First-principles data

- diffusion of the interstitial B along the (101) twin boundary in C54 TiSi2, with a the shortest axis and c the longest: RPBE (remark: not checked against measurements) migration activation energy Ea,m parallel to [010] 1.80 eV, migration activation energy Ea,m parallel to [-101] 1.69 eV, lowest activation energy for migration along the boundary minus that in the bulk 0.09 eV, migration barrier in the easiest direction minus the bulk's, plus the segregation energy 0.27 eV
- Si adatom on the Si-terminated (112) surface of C11b WSi2, outermost atoms shifted to the lowest-energy configuration found without enlarging the as-cut cell: DFT-r2SCAN (remark: this method missed its lab check on pure metals' adatoms; this form of the face wouldn't be stable in equilibrium) barrier height for migration along the [11-1] direction 0.82 eV, hopping barrier across [11-1] 0.61 eV
- tetragonal MoSi2 (molybdenum disilicide) (space group No. 139), rhodium diffusion by exchange with a vacancy, starting from an Rh_Si–V_Si pair, whose minimum-energy arrangement puts Rh on the Mo sublattice: RPBE on r2SCAN geometries (remark: not checked against measurements; an upper bound; activation energies built on it missed their lab check) in-plane migration barrier, (001) plane 1.16 eV, upper bound on the 3D migration barrier 3.05 eV
- cubic RuSi (ruthenium monosilicide) (space group No. 221), lithium diffusion by exchange with a vacancy, replacing silicon, with a silicon-site vacancy as its partner: RPBE on r2SCAN geometries (remark: not checked against measurements; activation energies built on it missed their lab check) barrier to long-range 3D migration 2.10 eV, highest saddle-point energy for solute jumps, relative to the most stable solute–vacancy pair 2.10 eV
- hexagonal NbB2 (niobium diboride) (space group No. 191), diffusion of interstitial antimony: RPBE on r2SCAN geometries (remark: not checked against measurements) in-plane migration barrier, (001) plane 1.80 eV, upper bound on the 3D migration barrier 4.20 eV, transition-state solution energy of Sb, highest saddle, vs. elemental bulk Sb 15.21 eV, E_int − E_min, with E_int for the true interstitial and E_min for the lowest-energy form, on a host site 0.27 eV, activation energy for migration as a true interstitial, with no stop on a host atom's site 4.18 eV
- ScAl (space group Pm-3m), Ir migration by the vacancy mechanism, on Sc's site, paired with a vacancy of Sc: PBEsol on r2SCAN geometries (remark: not checked against measurements; a lower resting form in this method isn't counted; activation energies built on it missed their lab check) barrier to long-range 3D migration 1.33 eV, highest saddle-point energy for solute jumps, relative to the most stable solute–vacancy pair 1.33 eV
- diffusion of the pair of substitutional Si and a vacancy on Ta sites along the (11-21) twin boundary in WC-type TaN: RPBE (remark: not checked against measurements) migration activation energy Ea,m parallel to [1-100] 2.78 eV, migration activation energy Ea,m parallel to [11-2-6] 2.78 eV
- Ta2C (space group P-3m1), Fe migration by the vacancy mechanism, on Ta's site, paired with a vacancy of Ta: DFT-r2SCAN (remark: not checked against measurements; activation energies built on it missed their lab check) in-plane migration barrier, (001) plane 3.24 eV, upper bound on the 3D migration barrier 4.56 eV, highest saddle-point energy for solute jumps, relative to the most stable solute–vacancy pair 2.48 eV
- NiSi2 (space group Fm-3m), Os migration by the vacancy mechanism, on Ni's site, paired with a vacancy of Ni: PBEsol on r2SCAN geometries (remark: not checked against measurements; activation energies built on it missed their lab check) barrier to long-range 3D migration 4.42 eV, highest saddle-point energy for solute jumps, relative to the most stable solute–vacancy pair 4.42 eV
- hexagonal MoC (molybdenum monocarbide) (space group No. 187), silver diffusion by exchange with a vacancy, replacing carbon, with a carbon-site vacancy as its partner: PBEsol on r2SCAN geometries (remark: not checked against measurements; an upper bound; activation energies built on it missed their lab check) in-plane migration barrier, (001) plane 2.77 eV, upper bound on the 3D migration barrier 4.54 eV, highest saddle-point energy for solute jumps, relative to the most stable solute–vacancy pair 1.57 eV
- diffusion of the pair of substitutional Cl and a vacancy on Ni sites in bulk NiAl: DFT-PBEsol (remark: the same calculation in r2SCAN missed its lab check) migration energy (Em) 2.79 eV
- cubic HfN (hafnium nitride) (space group No. 225), indium diffusion by exchange with a vacancy, replacing hafnium, with a hafnium-site vacancy as its partner: optB86b-vdW on r2SCAN geometries (remark: not checked against measurements; activation energies built on it missed their lab check) barrier to long-range 3D migration 4.59 eV, highest saddle-point energy for solute jumps, relative to the most stable solute–vacancy pair 1.66 eV
- hexagonal MoP (molybdenum phosphide) (space group No. 187), yttrium diffusion by exchange with a vacancy, replacing molybdenum, with a molybdenum-site vacancy as its partner: DFT-r2SCAN (remark: not checked against measurements; a structure wasn't relaxed in its final electronic state; activation energies built on it missed their lab check) in-plane migration barrier, (001) plane 4.05 eV, upper bound on the 3D migration barrier 5.44 eV, highest saddle-point energy for solute jumps, relative to the most stable solute–vacancy pair 1.91 eV
- alpha-beryllium oxide, diffusion of beryllium-site sodium via beryllium vacancies, path: the lowest for long-range travel within one plane, charge -3: DFT-HSE06 (remark: the pair may not be bound; not checked against measurements) barrier height for migration 1.92 eV, volume of migration, defined as +∂Em/∂p 2.0 Å3, strain derivative of the migration barrier for biaxial strain in the (001) plane (tensile positive) -96 meV/%, min. dE_m/dε over orientations (uniaxial stress ∥ [100], tensile ε > 0) -86 meV/%, largest (most positive) strain coefficient of the migration energy among orientations, under uniaxial tension along [100] 4 meV/%
- orthorhombic IrSi (iridium monosilicide) (space group No. 62), zinc diffusion by exchange with a vacancy, Si sublattice, paired with V_Si, lattice parameters b < a < c: optB86b-vdW on r2SCAN geometries (remark: not checked against measurements; activation energies built on it missed their lab check) energy barrier for migration parallel to [010] 0.97 eV, upper bound on the 3D migration barrier 1.66 eV, highest saddle-point energy for solute jumps, relative to the most stable solute–vacancy pair 0.52 eV
- orthorhombic Mo2C (dimolybdenum carbide) (space group No. 60), diffusion of interstitial silver, axes a < c < b: HSE06 on r2SCAN geometries (remark: not checked against measurements; a hybrid on so coarse a k-mesh is unreliable in a metal) energy barrier for migration parallel to [001] 0.73 eV